AlIr (space group Pm-3m, cubic), Ta replacing Ir by RPBE on r2SCAN geometries (remark: not checked against measurements) -> solution energy of Ta relative to bulk Ta and bulk Ir 2.63 eV
wurtzite ZnO, clean (10-10) surface, ordered monolayer of the thiol C12H10S (R-SH → RS* + H*, R = biphenyl-4-yl, H* on a surface anion), 2.39 molecules per nm², 2 per cell by BEEF-vdW on rev-vdW-DF2 geometries (remark: not checked against measurements) -> per-molecule reaction energy ΔE_r (from the uncoated surface and gaseous reactant, ΔE_r < 0 favorable) -2.11 eV
baddeleyite-type HfO2, pair made of Sr replacing Hf and Si replacing Hf, charge -1, spin 1/2, about C1 symmetry, nucleus: Sr with 7 O at 2.27 to 2.61 Å, part of the defect, 4.41 Å from the atom with the most spin by DD-PBE0 on HSE06 geometries (remark: this charge is never the stable one; the isotropic part lacks core polarization) -> ⁸⁷Sr Fermi contact constant a -5.08 MHz, ⁸⁷Sr anisotropic hyperfine coupling b (A∥ = a + 2b) -1.31 MHz
interstitially incorporated Au in amorphous MoN, relaxed from the largest voids, mean over sites by r²SCAN (remark: a learned potential made the glass) -> Bader effective charge of Au at its stable site, positive for electron loss -0.43 e, atomic volume of Au at its relaxed site from Bader analysis 19.4 Å3, magnetic moment of Au at rest (not at a saddle point) 0 μB, separation of the gold atom from its closest neighbor in the relaxed state 2.32 Å